First-principles data

1. 1T-titanium(IV) selenide (space group P-3m1), neutral interstitial Se (Se_i), 27-atom simulation cell: PBE+D3(BJ) largest shift of a host atom 0.380 Å
2. GaAlN2 (space group C222), neutral N interstitial, under -1.5% of biaxial strain in the (110) plane ({100} on the underlying cubic axes), 32-atom cell: PBEsol largest shift of a host atom 0.658 Å
3. ScInAl2O6 (space group R3), neutral F interstitial, 40-atom cell: PBEsol largest shift of a host atom 1.131 Å
4. ordered SnS1.75Se0.25 (space group R3m), neutral interstitial F (F_i), 24-atom simulation cell: PBE largest shift of a host atom 0.830 Å
5. ZrNb3B8 (space group P6/mmm), neutral interstitial B (B_i), 24-atom simulation cell: r2SCAN largest shift of a host atom 0.274 Å
6. TaMoSe4 (space group P-6m2), neutral interstitial Ta (Ta_i), 24-atom simulation cell: r2SCAN+D3(BJ) largest shift of a host atom 0.199 Å
7. lanthanum gadolinium oxide (space group P3m1), neutral interstitial Li (Li_i), biaxially strained by +1% in the (0001) plane, cell of 30 atoms: PBE largest shift of a host atom 0.379 Å
8. magnesium silicon nitride (space group P3m1), neutral Si monovacancy (V_Si), 36-atom simulation cell: PBEsol largest shift of a host atom 0.353 Å